According to DFT (PBEsol), A15 Mo3Ir (pressurized to 2.5 GPa) has a density of states within about 0.2 eV of the Fermi level of 1.095 states/eV per atom.

According to r2SCAN meta-GGA, LuGaNb2O8 (Cm) has a mean electron mass of 1.30 electron masses.

At the LAK level, RbTlPb2Cl6 (R3) (remark: doubtful: it includes the strain energy of another functional's geometry) shows an energy of formation of -1.67 eV per atom.

At the AM05 level, Ti3Mo3Si4 (Amm2) shows a density of states within about 0.2 eV of the Fermi level of 0.735 states/eV per atom.

At the r2SCAN meta-GGA level, TiNb2Co (Imm2) shows a density of 7.634 g/cm³, a mean distance to the nearest neighbour of 2.661 Å, a lattice constant a of 3.165 Å, a lattice constant b of 4.513 Å, a lattice constant c of 8.914 Å and a mean distance from the Nb site to its first shell of neighbours of 2.864 Å.

According to DFT (PBEsol), Sr2Ag6AlGa3 (P-6m2) (remark: without LO-TO splitting) has a top optical phonon of 278 cm⁻¹.

At the r2SCAN meta-GGA level, CsRb2SbF6 (R3) shows a highest zone-centre vibration of the computed cell of 462.5 cm⁻¹ and an energy of mixing from Rb3SbF6 and Cs3SbF6 in the R3 structure of 2.308 meV/atom.

According to DFT (PBEsol), Mn4Pd4BiSb3 (P-43m) has a net moment of 1.35 μB per atom.

At the SevenNet-l3i5+D3(BJ) (machine-learned potential) level, Al4P3As (P3m1) shows a bulk modulus of 89 GPa.

At the MACE-MPA-0 (machine-learned potential) level, SrMg2H6 (P4/mmm) (pressurized to 8 GPa) shows a lowest optical phonon at the zone centre (negative if imaginary) of 114.0 cm⁻¹.

According to mBEEF, CsAlMo2O8 (P-3m1) has a calculated smallest direct gap of 4.351 eV.

According to WC, AgCuMgSnTe4 (I-4) (-1% uniaxial strain along [001]) has a calculated band gap of 0.00 eV.